Computed values

Crystal, Method, Remark, Result
In(001)/monolayer MoTe2 junction, r2SCAN+rVV10, -, unrelaxed work of separation 0.424 J/m²; spacing 3.37 Å; work function of the contact 4.03 eV; change of vacuum level on adding the sheet 0.142 eV
monolayer GaS on RuO2(110), r2SCAN+rVV10, -, unrelaxed work of separation 0.345 J/m²; spacing 2.43 Å; work function of the contact 5.48 eV; change of vacuum level on adding the sheet -0.0794 eV
monolayer ZrSe2 on Pt(111), r2SCAN+rVV10, the sheet didn't stay whole, unrelaxed work of separation 1.37 J/m²; spacing 2.42 Å; work function of the contact 5.83 eV; change of vacuum level on adding the sheet -0.710 eV
1T-TaSe2/monolayer MoTe2 junction, r2SCAN+rVV10, -, unrelaxed work of separation 0.352 J/m²; spacing 3.38 Å; work function of the contact 4.84 eV
1T-TaS2/monolayer HfSe2 junction, r2SCAN+rVV10, -, unrelaxed work of separation 0.272 J/m²; spacing 3.28 Å; work function of the contact 5.18 eV
Nb2CS2/monolayer WSe2 junction, r2SCAN+rVV10, -, unrelaxed work of separation 0.380 J/m²; spacing 3.15 Å; work function of the contact 5.79 eV; change of vacuum level on adding the sheet -0.457 eV
monolayer WS2 on Y(0001), r2SCAN+rVV10, -, unrelaxed work of separation 1.59 J/m²; spacing 2.36 Å; work function of the contact 3.34 eV; change of vacuum level on adding the sheet 1.03 eV
Ga(010)/monolayer MoTe2 junction, r2SCAN+rVV10, -, unrelaxed work of separation 0.623 J/m²; spacing 2.72 Å; work function of the contact 4.85 eV; change of vacuum level on adding the sheet -0.686 eV